r2SCAN meta-GGA predicts that monoclinic AgCuF₃ (space group P2₁/c, monoclinic) has a formation energy of -1.57 eV/atom.

r2SCAN meta-GGA predicts that tetragonal ordered Hf₀.₅Zr₀.₅TaSi (space group I4mm, tetragonal) has a colour CIELAB (L*) of 78, a colour CIELAB (a*) of -2, a colour CIELAB (b*) of 3 and a colour CIELAB (C*) of 4.

r2SCAN meta-GGA gives YPtAg (space group Cmcm) a theoretical band gap of 0.00 eV.

r2SCAN+rVV10 gives Ag3SbTe4 (space group Pmn21) a plasma frequency of 0.29 eV, a rms Fermi velocity of 2.19 ×10⁵ m/s, a lowest plasma frequency of 0.24 eV, a highest plasma frequency of 0.38 eV and a resistivity times mean free path along best axis of 848 ×10⁻¹⁶ Ω m².

r2SCAN+rVV10 gives cubic Ba₃SiO (space group Pm3̄m, cubic) a reflectance (450 nm) of 32 %, a reflectance (550 nm) of 39 %, a reflectance (633 nm) of 40 % and a reflectance (650 nm) of 39 %.

r2SCAN meta-GGA gives monoclinic AgZn₆Al₅ (space group C2/m, monoclinic) a colour CIELAB (L*) of 91, a colour CIELAB (a*) of 2, a colour CIELAB (b*) of -1 and a colour CIELAB (C*) of 2.

r2SCAN meta-GGA gives LaCu2CmO4 (space group P-3m1) a net moment of 0.00 μB per formula unit.

r2SCAN+rVV10 predicts that Ba10N5AtBr4 (space group R-3m) has a volume of 29.5 Å³/atom.

r2SCAN+U predicts that orthorhombic Ca₂CuF₆ (space group Cmce, orthorhombic) has a quadrupole coupling size (Cu) of 86.6 MHz and a highest NQR line (Cu) of 43.3 MHz.

HSE06 hybrid DFT predicts that monoclinic C₃H₁₆As₂N₂O₈ (space group C2/c, monoclinic) has a theoretical least direct gap of 6.53 eV and a theoretical band gap with spin-orbit coupling of 6.49 eV.

r2SCAN meta-GGA predicts that Ni2PdTe4 (space group Fd-3m) has a formation energy of -0.27 eV/atom.

r2SCAN+rVV10 shifted to the HSE06 gap predicts that triclinic C₁₆H₂₄N₆O₁₀ (space group P1̄, triclinic) has a refractive index at 589 nm (at 18° from a) of 1.58, a refractive index at 589 nm (at 19° from c) of 2.04 and a refractive index at 589 nm (at 22° from b) of 2.55.

r2SCAN+rVV10 gives rhombohedral AcMg₃Bi₃ (space group R3̄, rhombohedral) an electrons per atom (filled shells, Ac 6d) of 2.0, an electrons per atom (filled shells, Ac 5f) of 0.4, a band centre from the valence band top (filled shells, Ac 5f) of -2.34 eV, an electrons per atom (filled shells, Bi 6s) of 1.7, a band centre from the valence band top (filled shells, Bi 6s) of -10.37 eV and an electrons per atom (filled shells, Bi 6p) of 4.4.

r2SCAN+rVV10 predicts that monoclinic Sr₆Bi₂AsI₃ (space group C2/m, monoclinic) has a mean Bader basin volume (Sr) of 21.9 Å³, a mean Bader basin volume (Bi) of 59.0 Å³, a mean Bader basin volume (As) of 48.3 Å³ and a mean Bader basin volume (I) of 55.6 Å³.

r2SCAN+U shifted to the HSE06 gap gives hexagonal DyMnO₃ (space group P6₃cm, hexagonal) a refractive index at 589 nm (across c) of 2.17 and a refractive index at 589 nm (along c) of 2.22.

r2SCAN meta-GGA gives monoclinic MoPt₄Cu (space group C2/m, monoclinic) an absorption of a small sphere in water (400 to 700 nm) of 9.2 μm²/μm³ and an absorption of a small sphere in water (700 to 1350 nm) of 2.7 μm²/μm³.

r2SCAN+rVV10 predicts that orthorhombic La₅Bi₄Te (space group Immm, orthorhombic) has an elastic constant (C44) of 18.7 GPa, an elastic constant (C55) of 60.9 GPa and an elastic constant (C66) of 19.1 GPa.

r2SCAN meta-GGA predicts that hexagonal GdAgO₂ (space group P6₃/mmc, hexagonal) has an electrons per atom (filled shells, O 2p) of 4.9 and a band centre from the valence band top (filled shells, O 2p) of -2.33 eV.

r2SCAN meta-GGA predicts that tetragonal BaIn₄Ga₃ (space group P4/mmm, tetragonal) has a width of hyperbolic range of 0.00 eV and a mean interband ε2 from 800 to 2500 nm of 41.

r2SCAN meta-GGA gives tetragonal Nb₂Rh₃Zn (space group P4/mmm, tetragonal) a volume of 14.9 Å³/atom.

r2SCAN+rVV10 predicts that monoclinic La₂Ru (space group C2/m, monoclinic) has a volume of 30.1 Å³/atom.

r2SCAN shifted to the HSE06 gap predicts that triclinic Gd₂Mo₄O₁₅ (space group P1̄, triclinic) has a refractive index at 589 nm (at 59° from b) of 2.09, a refractive index at 589 nm (at 25° from c) of 2.13 and a refractive index at 589 nm (at 26° from a) of 2.15.

r2SCAN+rVV10 predicts that rhombohedral Cs₄KCuSb₂ (space group R3̄m, rhombohedral) has an electron density of states mass of 0.24 m_e, an effective density of conduction states at 300 K of 3e+18 per cm³, a distance to the next conduction band of 0.59 eV, a hole mass of 1.3 m_e, a hole density of states mass of 2.5 m_e and an effective density of valence states at 300 K of 1e+20 per cm³.

r2SCAN meta-GGA gives monoclinic Ca₂PdPt₂ (space group C2/c, monoclinic) an interband ε2 (3 eV) of 10 and an interband ε2 (5 eV) of 6.5.